formula, space group, method, states at Fermi level with spin-orbit coupling [per eV per atom]
Ho2Pt, Pnma, r2SCAN meta-GGA, 0.88